Computed values

Q: What does r2SCAN+rVV10 give for MoSe2(0001) with a ZnGeO3(0001) overlayer?
A: The separation work is 0.472 J m⁻², the closest atomic contact across the interface is 2.79 Å and the interface dipole potential is 0.468 eV.

Q: What does r2SCAN+rVV10 give for Ta2O5(110) with a Bi2MoO6(120) overlayer, lattice match 2?
A: The separation work is 1.17 J m⁻² and the closest atomic contact across the interface is 1.98 Å.

Q: What does r2SCAN+rVV10 give for CaWO4(001) with a HoHg(100) overlayer (remark: this method failed a lab check: work of separation)?
A: The separation work is 2.19 J m⁻².

Q: What does r2SCAN+rVV10 give for P-31m CdAs2O6(10-10) on P63mc CdBr2(0001) [4H polytype]?
A: The separation work is 0.227 J m⁻², the closest atomic contact across the interface is 3.24 Å and the interface dipole potential is 0.166 eV.

Task: estimate the r2SCAN+rVV10 result for TiN(100) with a NbRh3(100) overlayer, lattice match 2.
Answer: separation work 2.74 J m⁻², closest atomic contact across the interface 2.10 Å and work function difference (NbRh3 minus TiN) 1.92 eV

Task: estimate the r2SCAN+rVV10 result for Ba2ZnN2(001) with a BeTe(110) overlayer.
Answer: separation work 0.367 J m⁻², closest atomic contact across the interface 3.55 Å and interface dipole potential 2.18 eV

Task: estimate the r2SCAN+rVV10 result for GaAs(110) with a Sb2S3(100) overlayer.
Answer: separation work 0.316 J m⁻², closest atomic contact across the interface 2.50 Å and interface dipole potential -0.718 eV

Q: What does r2SCAN+rVV10 give for AlGaN2(100) [wurtzite (11-20)] with a CoSi2(110) overlayer (remark: this method failed a lab check: work of separation)?
A: The separation work is 2.36 J m⁻².